When InGa4Sb2P3 (space group Cm) is calculated with GAM, the mixing energy relative to InGa4Sb5 and InGa4P5 in the Imm2 structure is 63.28 meV per atom.